Computed values

According to DFT (PBEsol), MoFe2Pt3 [No. 123] (biaxially strained by -2.4% in the (001) plane) has a cell volume per atom of 14 Å³/atom.
At the rVV10 level, C3H7PO2 [P-1] shows a cell volume per atom of 10 Å³/atom.
According to rigid-ion Morse (force field), ordered Zr0.75Ti0.25O2 [No. 215] has a cell volume per atom of 11 Å³/atom.
According to SCAN+rVV10, XeC2O4F2 [No. 12] has a cell volume per atom of 16 Å³/atom.